Calculated properties

crystal & system & functional & remark & energy difference relative to the AbBcA BaCcB stacking configuration [meV per unit cell] & vertical distance between the nearest atomic planes of adjacent layers [Å] \\
\hline
bilayer of α-In2Se3-type In2S3 (fourfold side up) on α-In2Se3-type In2S3 (fourfold side down) in AbBcA AcBbA stacking & stacking listed bottom to top, anions in uppercase & r2SCAN+rVV10 & not checked against measurements; a layer's own planes slip at some shifts, so it may keep its form only by symmetry & 94.13 & 3.785 \\
bilayer of α-In2Se3 (fourfold side up) on α-In2Se3 (fourfold side down) midway between AbBcA BaCcB and AbBcA CbAaC stacking & under -1% biaxial strain, stacking listed bottom to top, anions in uppercase & rev-vdW-DF2 & not checked against measurements; a layer's own planes slip at some shifts, so it may keep its form only by symmetry; sensitive to the choice of valence shells & 22.20 & 3.087 \\
bilayer of α-In2Se3-type Ga2Se3 (fourfold side up) on α-In2Se3-type Ga2Se3 (fourfold side down) in AbBcA AcBbA stacking & stacking listed bottom to top, anions in uppercase & rev-vdW-DF2 & not checked against measurements; sensitive to the choice of valence shells & 85.18 & 3.835 \\